| formula | space group | system | experiment | theory | calculated Eg [eV] |
|---|---|---|---|---|---|
| CdZnSeTe | Pmm2 | - | - | WC | 0.5 |
| C8H16N2O8S2 | P-1 | at a pressure of 4 GPa | - | rVV10 | 2.8 |
| N3Nb2Ta | R32 | - | - | HSE06 | 0.0 |
| Ge2Nb | I4/mmm | biaxial ε∥ = -0.75%, (001) plane | unstrained Ge2Nb (phase not stated): band gap = 0 eV (metallic, no gap) | HISS | 0.0 |
| Be2F3I | Cm | +1.5% [010] uniaxial strain, lateral dimensions fixed | - | DD-RSH-CAM | 8.5 |
| Te3Ti | P4/mmm | biaxial ε∥ = -2%, (110) plane | - | HSE06 | 0.0 |
| LaO6RuSr2 | P-1 | - | - | HSE06 | 2.3 |
| InS2Sb | C2/m | lattice fixed to that of InSbSe2 | - | sX-LDA | 0.6 |